Simulation summary

Q: What does r2SCAN give for In solute in nickel monoaluminide (#221) (rich limits from the elemental reference phases or the onset of spontaneous vacancy formation, neglecting secondary compound phases) (remark: this method missed its lab check; this route is in doubt)?
A: The equilibrium activation energy Q for diffusion via Ni vacancies in the Ni-rich limit, measured from its lowest-energy site is 6.36 eV, the activation energy for Al-vacancy-mediated diffusion at equilibrium under Ni-rich conditions, referenced to the most stable site is 2.83 eV, the activation energy for Ni-vacancy-mediated diffusion at equilibrium under Al-rich conditions, referenced to the most stable site is 3.19 eV and the equilibrium activation energy Q for diffusion via Al vacancies in the Al-rich limit, measured from its lowest-energy site is 3.88 eV.